First-principles data

r2SCAN+rVV10 run on AlSeI (space group P2_1/m, no. 11) finished: first-step mass loss due to I release = 54.5 %
r2SCAN+rVV10 run on SrCaI3 (space group Cmc2_1, no. 36) finished: first-step mass loss due to I release = 25.0 %
r2SCAN+rVV10 run on CsSnI3 (space group Pnma, no. 62) finished: first-step mass loss due to I release = 30.1 %